First-principles data

r2SCAN+SOC gives InOF [P21/c] (on the lattice of ScOF) a computed smallest valence-to-conduction band gap at the same k-point of 1.897 eV.